Calculated properties

With r2SCAN on HSE06 geometries, we obtain for Ti on Hf's site next to Zr on Hf's site in HfO2 (space group Pca21) (charge -2, spin 1, about C1 symmetry, nucleus: Hf with 7 O at 2.06 to 2.28 Å, 3.51 Å from the atom with the most spin) (remark: hardly checked against measurements for such a metal; the electron may be partly the host's own; the isotropic part lacks core polarization) an isotropic ¹⁷⁷Hf hyperfine coupling a of 2.57 MHz and an axial ¹⁷⁷Hf hyperfine coupling b (A∥ = a + 2b) of 0.13 MHz.